Q: What does r2SCAN+rVV10 give for the reaction In(hfac)3* → In vacancy + In(hfac)3(g) at a top In atom (originally bonded to 6 F) on (01-12) facet of InF3 (periodic surface cell, 1.17 nm² in area) (remark: not checked against measurements; a state may be metastable; crowded by its periodic images)?
A: The desorption energy of the etch product is 2.90 eV.

Task: estimate the rev-vdW-DF2 result for Ga single atom + V_S(top) in free-standing 1H-TaS2 monolayer (in its adsorbed configuration, reached from the upper face).
Answer: Bader charge of Ga 0.61 e, Hirshfeld moment of Ga 0.00 μB, net spin moment 0 μB, shortest Ga-S distance 2.67 Å and shortest Ga-Ta distance 3.48 Å

Task: estimate the rev-vdW-DF2//r2SCAN+rVV10 result for the reaction O-H* + HfCp2Me2 → O-Hf(C5H5)2Me* + CH4 (HfCp2Me2 = bis(cyclopentadienyl)dimethylhafnium) at a full inhibitor layer of bis(dimethylamino)dimethylsilane (bound by SiMe2(NMe2)2 + H* → SiC4H12N* + C2H7N; 1.7 per nm²), less one molecule per cell, on a-HfO2 (6.7 OH/nm²) (1.19 nm² of surface per supercell) (remark: not checked against measurements; one patch of a glass that a learned potential made).
Answer: transition-state energy (relative to the separated reactants) 0.08 eV, activation barrier (from the adsorbed state) 1.08 eV, shift of the transition-state energy by the inhibitor (inhibited less uninhibited surface, each at its best site) 0.35 eV, reaction energy (from the separated reactants to the adsorbed products) -2.14 eV and reaction energy (from the separated reactants to the separated products) -1.94 eV

Task: estimate the PBE0-D3(BJ) on r2SCAN+rVV10 geometries result for the reaction Sn-O + HF → Sn-F + H-O of one molecule with one Sn-O bond in amorphous SnO2 network (bond selected as typical, Sn–O distance 2.05 Å, first shell of 6 O for the attacked Sn and 3 Sn for the leaving O, Sn–O–Sn angles involving the bond 102°, 130°) (remark: a learned potential made the glass; the molecule falls apart with no barrier; the attacked bond doesn't fully break).
Answer: computed gap of the cell at Γ (in the product) 2.96 eV

Q: What does r2SCAN+rVV10 give for the band of the rock of CH2 bonded to C and N (mixed with the rock of CH3 bonded to C; rock of CH3 bonded to N; the higher in wavenumber of 2 such; 2 modes per cell) at the reacting site after the step O-H* + Hf(NEtMe)4 → O-Hf(NEtMe)3* + HNEtMe on Ge(100)-(2×1), with one OH and one H on each dimer, and every OH on the same side of the row (1.3 nm² cell) (remark: the product may have lower forms)?
A: The harmonic wavenumber (intensity-weighted mean) is 1162 cm-1.

Q: What does ωB97M(2)//PBE0-D3(BJ) give for the gas-phase reaction Hf(NEt2)4 + H2O → Hf(NEt2)3(OH) + HNEt2 (remark: not checked against measurements)?
A: The reaction enthalpy at 298 K is -62.5 kJ/mol.

Q: What does scalar-relativistic r2SCAN give for an isolated pair of neutral Mo and Ir atoms (lowest electronic state found, classical scattering by the repulsive part of the potential, Mo striking Ir at rest, by laboratory energy) (remark: not checked against measurements)?
A: The nuclear stopping cross section (at 150 eV) is 321 eV Å², the nuclear stopping cross section (at 450 eV) is 658 eV Å², the nuclear stopping cross section (at 1499 eV) is 1310 eV Å² and the nuclear stopping cross section (at 4498 eV) is 2210 eV Å².

Task: estimate the HSE06 on r2SCAN geometries result for an O atom (bonded to 3 In and 1 Zn; 2.99 Å from the defect) at interstitial H (charge -1; as H on metal; nearest metals Zn at 1.7 Å, In at 1.9 Å, Ga at 2.4 Å, Zn at 3.2 Å and In at 3.3 Å) in In-Ga-Zn oxide (amorphous, 3:1:2 metal atomic ratio) (remark: such values missed their lab check; a learned potential made the glass; usually not the lowest form at this charge).
Answer: quadrupole coupling C_Q of ¹⁷O -1.41 MHz

Q: What does r2SCAN+rVV10//rev-vdW-DF2 give for CO* on CoSi2(111) (Si-terminated) with 8.1 O per nm² pre-adsorbed (slab area 1.12 × 10⁻¹⁴ cm² per cell) (remark: the same calculation in rev-vdW-DF2 missed its lab check on clean surfaces; the surface itself rearranges; the layer rearranges into a lower form than its reference; the layer has a lower arrangement that the search missed; the search may have missed a lower arrangement of the layer; may include a further rebuilding of the surface)?
A: The adsorption energy (negative if bound) is -1.45 eV and the change in adsorption energy from the clean surface (positive if weaker) is 0.30 eV.

Task: estimate the optB88-vdW//rev-vdW-DF2 result for CH3NH adsorbed on Al-terminated θ-CuAl2(001) (remark: the same calculation in rev-vdW-DF2 missed its lab check).
Answer: formation energy (against CH4(g), NH3(g) and H2(g)) -0.33 eV

Q: What does r2SCAN + T-matrix and Boltzmann transport give for a Co dopant on a Si site in 3C-SiC (q = +1, n_def = 1 × 10²⁰ cm⁻³, no scattering by free carriers) (remark: this method missed its lab check on dopants that give free carriers; the defect's scattering is probably a little low; may not be converged in the phonon mesh)?
A: The reduction of the lattice thermal conductivity at 300 K is 46 % and the added thermal resistivity at 300 K is 1.7 m K/kW.

Task: estimate the harmonic transition-state theory on r2SCAN+rVV10//rev-vdW-DF2 result for the reaction Ru(PhEt)(chd)* → Ru(PhEt)* + chd* on Ru(0001) precovered with 7.5 NH per nm² (1.59 nm² cell, PhEt: ethylbenzene, chd: 1,3-cyclohexadiene) (remark: the same calculation in rev-vdW-DF2 missed its lab check on clean surfaces' barriers; DFT didn't follow the whole path; may be too fast, as any rise to the separated fragments isn't counted).
Answer: log10 of the forward rate constant in s⁻¹ (200 °C) -9.3, log10 of the forward rate constant in s⁻¹ (300 °C) -5.4, log10 of the forward rate constant in s⁻¹ (400 °C) -2.7 and log10 of the reaction probability per collision from the gas (300 °C, if the layer doesn't block it) -13.4

Q: What does r2SCAN+rVV10 give for ZrO2:Sc,V (9.38 and 9.38 cat%, respectively) in the monoclinic P21/c phase (fully relaxed Zr26Sc3V3O64 supercell, one special quasi-random structure)?
A: The mean static permittivity (at fixed strain) is 22.8, the lowest principal static permittivity (at fixed strain) is 17.4, the middle principal static permittivity (at fixed strain) is 24.1 and the highest principal static permittivity (at fixed strain) is 26.7.

Task: estimate the transition-state theory on HSE06-D3(BJ)//r2SCAN+rVV10 result for bis(cyclopentadienyl)dimethylhafnium adsorbed on a full inhibitor layer of butylphosphonic acid (bound by BuPO3H2 + OH* → PC4H10O3* + H2O; 3.4 per nm²) on a-SiO2 (4.1 OH/nm²) (1.45 nm² of surface per supercell) (remark: not checked against measurements; one patch of a glass that a learned potential made; the slab has a lower form; with estimated vibrations).
Answer: Arrhenius activation energy of molecular desorption (250 °C) 0.63 eV, log10 of the rate constant of molecular desorption in s⁻¹ (150 °C) 10.3, log10 of the rate constant of molecular desorption in s⁻¹ (250 °C) 11.7 and log10 of the rate constant of molecular desorption in s⁻¹ (350 °C) 12.7

Q: What does r2SCAN+rVV10 give for tetrakis(dimethylamido)molybdenum adsorbed on a full inhibitor layer of aniline (bound by aniline + OH* → C6H6N* + H2O; 4.5 per nm²), less one molecule per cell, on a-Al2O3 (7.2 OH/nm²) (1.11 nm² of surface per supercell) (remark: not checked against measurements; one patch of a glass that a learned potential made; the slab has a lower form)?
A: The molecular adsorption energy (negative if bound) is -0.69 eV.

Q: What does HSE06 ΔSCF on r2SCAN geometries give for an In atom (with a share of the trapped electrons; neighbours O at 2.10, 2.16 and 2.35 Å; nearest metal Zn at 2.76 Å; 2.58 Å from the defect) at interstitial H (charge -1; as a hydroxyl; nearest metals Ga at 2.4 Å, Zn at 2.5 Å, Zn at 2.5 Å, In at 2.6 Å and Ga at 2.8 Å) in In-Ga-Zn oxide (amorphous, 1:2:1 metal atomic ratio) (remark: not checked against measurements; a learned potential made the glass; metals trap two of the electrons, and in HSE06 such forms are almost never as stable as charge +1; without the cell's charged background, about 0.2 eV higher per unit of positive charge)?
A: The core-level In 3d binding-energy shift (relative to its element's mean in the defect-free film) is -0.34 eV.

Task: estimate the DD-r2SCAN result for the Si-vacancy pair (Si_{Ga}–V_{Ga}) in monoclinic Ga2O3 (minimum-energy configuration at every charge state) (remark: not checked against measurements).
Answer: relaxation volume (charge -2, Fermi level at the valence band top) -4.6 Å³, relaxation volume (charge -2, Fermi level at the conduction band bottom) -19.0 Å³, slope of the formation energy with tensile biaxial strain in the (001) plane (charge -2, Fermi level at the valence band top) 182 meV/% and slope of the formation energy with tensile strain under uniaxial stress along [100] (charge -2, Fermi level at the valence band top) -92 meV/%

Q: What does r2SCAN-D4//ωB97X-D3(BJ) give for the gas-phase dissociative ionization e⁻ + ZnEt(OiPr) → ZnEt + OiPr⁺ (rearranged) + 2 e⁻ (remark: not checked against measurements)?
A: The thermochemical threshold energy at 0 K is 9.27 eV.

Task: estimate the r2SCAN meta-GGA result for an O atom (bonded to 3 In and 1 Zn; 2.66 Å from the defect) at interstitial H (charge -1; as H on metal; nearest metals Zn at 1.7 Å, In at 1.7 Å, Zn at 2.5 Å, In at 3.1 Å and In at 3.3 Å) in In-Ga-Zn oxide (amorphous, 5:1:3 metal atomic ratio) (remark: not checked against measurements; a learned potential made the glass; usually not the lowest form at this charge; without the cell's charged background, about 0.2 eV higher per unit of positive charge; with the core hole its sign may differ).
Answer: initial-state O 1s binding-energy shift (relative to its element's mean in the defect-free film) 0.06 eV and initial-state O 1s binding-energy shift (relative to the same atom without the defect) -0.11 eV

Q: What does RPBE + a Boltzmann size-effect model give for tetragonal WSi2 (Fuchs–Sondheimer p = 0, no grain-boundary scattering, averaged over orientations) (remark: not checked against measurements; its bulk resistivity comes from a calculation that missed its lab check)?
A: The thin-film resistivity at 295 K (5 nm thick) is 56.6 μΩ cm, the thin-film resistivity at 295 K (10 nm thick) is 36.4 μΩ cm, the thin-film resistivity at 295 K (20 nm thick) is 25.1 μΩ cm and the thin-film resistivity at 295 K (50 nm thick) is 17.5 μΩ cm.

Q: What does ωB97X-D3(BJ) (ωB97X-V for some structures) give for the gas-phase reaction Ru(C6H6) + Si(OH)4 → RuH(OSi(OH)3)(C6H6) (second reactant: a molecular model of a silanol, in a model with no Si-H; surface modeled: silica) (remark: another of the model's groups binds in the highest saddle, which may lie too low)?
A: The activation entropy at 298 K and 1 bar (from separated reactants, singlet path) is -182.6 J/(mol K) and the zero-point contribution to the activation enthalpy (from separated reactants, singlet path) is -3.3 kJ/mol.

Q: What does LDA on r2SCAN+rVV10 geometries give for a shorted capacitor of polar (Pca21) Hf0.5Zr0.5O2 (111) between Ru(0001) electrodes (6 cation planes thick, ordered alloy, hcp Ru strained to fit the film, abrupt single-domain model, polarization counted from cubic fluorite, with 1/2 O removed and 1/2 N added for each outermost cation at its top interface, polarized away from the top interface) (remark: the same calculation in HSE06 missed its lab check)?
A: The electron barrier (interface that the polarization points away from) is 1.39 eV, the electron barrier (interface that the polarization points toward) is 1.70 eV, the hole barrier (interface that the polarization points away from) is 2.58 eV and the hole barrier (interface that the polarization points toward) is 2.27 eV.

Q: What does r2SCAN + defect scattering theory give for substitutional Sb in Rh in Fm-3m?
A: The residual resistivity in the dilute limit is 3.47 μΩ cm per at.%.

Task: estimate the r2SCAN+rVV10 result for the reaction Sn (adatom) + Si (top layer) → Sn (top layer) + Si (adatom) (an adatom's exchange into the top layer) on clean silicon (001) surface with a 2×1 reconstruction (slab model with a 2.36 nm² lateral cell) (remark: a bare dimer is flat rather than buckled in some state; a structure isn't fully relaxed; its electronic state is in doubt).
Answer: zero-point correction to the activation barrier -0.02 eV

Task: estimate the LAK + Boltzmann transport with a constant mean free path result for φ-AgIn2 in I4/mcm (r2SCAN-relaxed structure) (remark: not checked against measurements).
Answer: transverse orbital magnetoresistance Δρ/ρ (averaged over three axes, with field times mean free path at 100 T nm) 3.5 %, transverse orbital magnetoresistance Δρ/ρ (averaged over three axes, with field times mean free path at 1000 T nm) 74 %, longitudinal orbital magnetoresistance Δρ/ρ (averaged over three axes, with field times mean free path at 100 T nm) 2.0 % and longitudinal orbital magnetoresistance Δρ/ρ (averaged over three axes, with field times mean free path at 1000 T nm) 33 %

Task: estimate the HSE06 hybrid DFT result for wurtzite AlN with C and O substituting for 2.08% and 2.08% of the anions, respectively (Al48CN46O supercell, zero stress) (remark: the same calculation in r2SCAN+rVV10 missed its lab check).
Answer: electromechanical coupling kt² 5.9 %

Q: What does scalar-relativistic MP2 give for an isolated neutral Na–Pt atom pair (lowest electronic state found, relative to the separated-atom limit) (remark: not checked against measurements; lacks spin-orbit coupling, which matters here)?
A: The interaction energy (0.9 Å apart) is 158.8 eV, the interaction energy (1 Å apart) is 99.78 eV, the interaction energy (1.1 Å apart) is 62.93 eV, the interaction energy (1.2 Å apart) is 39.87 eV, the interaction energy (1.3 Å apart) is 24.77 eV and the interaction energy (1.4 Å apart) is 15.26 eV.

Q: What does r2SCAN meta-GGA give for a peroxide defect formed by hole self-trapping (charge state +2) in amorphous In-Ga-Zn-O (In:Ga:Zn = 3:1:1) (remark: a learned potential made the glass; not checked against measurements, and a related check on crystals missed)?
A: The standard deviation over sites at the top of the valence band of the transition level (+2/0) is 0.15 eV and the standard deviation over sites at the top of the valence band of the transition level above valence band (+2/0) is 0.08 eV.

Task: estimate the ωB97M-V//ωB97X-D3(BJ) result for the polar dissociation of an isolated SiF3(SH) molecule to SiF2(SH)⁺ and F⁻ by electron impact (remark: not checked against measurements).
Answer: thermochemical threshold energy at 0 K 11.33 eV

Task: estimate the B3LYP-D4/C-PCM with no outer waters result for the dication [Al(C3H5O3)(H2O)4]²⁺ in water (octahedral, singlet, ligand bound by 1 alcohol OH and 1 carboxyl O, protonated at coordinated alcohol O; ligand, in any protonation state: L-lactate).
Answer: highest harmonic wavenumber 3802 cm-1

Q: What does r2SCAN meta-GGA give for an O atom (bonded to 2 Ga and 1 Zn; 3.53 Å from the defect) at interstitial H (charge +1; as a hydroxyl; nearest metals Ga at 2.4 Å, In at 2.7 Å, In at 2.7 Å, Ga at 3.0 Å and Zn at 3.3 Å) in amorphous In-Ga-Zn oxide (In:Ga:Zn = 1:3:2) (remark: such values missed their lab check; a learned potential made the glass)?
A: The quadrupole coupling C_Q of ¹⁷O is 5.79 MHz and the field-gradient asymmetry η is 0.68.

Task: estimate the r2SCAN meta-GGA result for (110) cleavage of TiAl3 in I4/mmm (D022 structure, cut between atomic planes 1.35 Å apart, with Al outermost on one side and Ti and Al on the other).
Answer: density of broken bonds 51.9 per nm² and longitudinal elastic stiffness along the plane's normal 292 GPa